Q: What does PET-OMat-S (machine-learned potential) give for Ni2CuAu5 [P2/m]?
A: The shear modulus (VRH average) is 29.61 GPa, the polycrystalline Young's modulus (Hill) is 83.26 GPa, the Γ-point frequency of the computational cell's topmost phonon branch is 230.8 cm⁻¹, the mixing enthalpy with respect to R3̄m NiCu₃ and R3̄m NiAu₃ is 11.57 meV/atom, the Voigt-Reuss-Hill Poisson ratio ν_VRH is 0.406 and the vL (polycrystal) is 3.464 km/s.

Q: What does MACE-MPA-0 (machine-learned potential) give for cadmium zirconate [R32]?
A: The shear modulus (VRH average) is 34.95 GPa, the polycrystalline Young's modulus (Hill) is 96.16 GPa, the elastic constant C11 is 203.6 GPa, the elastic constant C12 is 127.2 GPa, the elastic constant C13 is 86.37 GPa and the elastic constant C33 is 171.0 GPa.

Q: What does PET-MAD-S 1.6 (machine-learned potential) give for Ta₂NbW₃C₅ [P1]?
A: The shear modulus (VRH average) is 145.0 GPa, the polycrystalline Young's modulus (Hill) is 374.9 GPa, the Γ-point frequency of the computational cell's topmost phonon branch is 680.6 cm⁻¹, the mixing enthalpy with respect to Cm Nb₃W₃C₅ and Cm Ta₃W₃C₅ is 0.463 meV/atom, the Voigt-Reuss-Hill Poisson ratio ν_VRH is 0.293 and the vL (polycrystal) is 5.905 km/s.

Task: estimate the PBE+D3(BJ) result for NaAg₃Li₄S₄ [P4̄3m].
Answer: shear modulus (VRH average) 17.65 GPa, polycrystalline Young's modulus (Hill) 47.75 GPa, Γ-point frequency of the computational cell's topmost phonon branch 341.9 cm⁻¹, mixing enthalpy with respect to F4̄3m NaLiS and F4̄3m AgLiS 4.209 meV/atom, Voigt-Reuss-Hill Poisson ratio ν_VRH 0.352 and vL (polycrystal) 4.404 km/s